ωB97M-V//ωB97X-D3(BJ) gives the gas-phase dissociation AlH3(py)⁺ → AlH2(py)⁺ + H (py: pyridine) (remark: not checked against measurements) a dissociation energy (T = 0 K) of 0.25 eV.
DFT-r2SCAN predicts that a Zn atom (bonded to 4 O; 3.25 Å from the defect) at an O vacancy holding one H (charge +1; as H on metal; the missing O was bonded to 1 Ga and 3 Zn; nearest metals Zn at 1.7 Å, Zn at 1.9 Å, Zn at 2.2 Å, Ga at 2.9 Å and Zn at 2.9 Å) in non-crystalline In–Ga–Zn oxide with [In]:[Ga]:[Zn] = 1:3:6 (remark: such values missed their lab check; a learned potential made the glass) has a ⁶⁷Zn NMR quadrupolar coupling parameter C_Q of 20.7 MHz and a quadrupolar asymmetry of 0.60.
CCSD(T)//PBE0-D3(BJ) predicts that the gas-phase reaction Mn(MeCp)(CO)3 → Mn(CO)3 + MeCp (remark: not checked against measurements; a ground state's spin is unsure; a large T1 diagnostic) has a bond dissociation energy at 298 K (as an enthalpy) of 537.5 kJ mol⁻¹.
r²SCAN-D4//PBE0-D3(BJ) gives the gas-phase reaction AlH2(NH2) → AlH(NH2) + H (remark: not checked against measurements) a bond dissociation energy at 298 K (as an enthalpy) of 342.1 kJ mol⁻¹.